Simulation summary

formula & symmetry & system & theory & specific surface energy [J m⁻²] \\
\hline
SrPb2TeSe2 & P-3m1 & (01-11)-oriented surface & r²SCAN+rVV10 & 0.49 \\